Calculated properties

formula  case  theory  remark  relative energy ΔE with respect to the lowest-energy configuration of site symmetry -42m [eV]  average C nearest-neighbor distance [Å]  shortest C nearest-neighbor distance [Å]  longest first-neighbour distance around the carbon atom [Å]  displacement of the C atom from its ideal lattice site [Å]
carbon-doped Si3Ge (P-4m2) containing 3.8×10²⁰ cm⁻³ of substitutional C_Si (1.04% of that sublattice)  ordered alloy, periodic array of neutral dopants, site beside 4 Si, at the undoped r2SCAN lattice, a competing form, moved to the site beside 2 Si and 2 Ge, site symmetry mm2  r2SCAN meta-GGA  not checked against measurements  0.26  2.070  2.007  2.133  0.04